r²SCAN gives phosphorus impurity at the CSL Σ5 (310)[001] symmetric tilt boundary in fcc copper (substituting on the most open Cu site, one solute atom per 0.81 nm²) (remark: this method missed its lab check) a segregation energy from a substitutional site in bulk Cu (negative if bound) of 0.04 eV.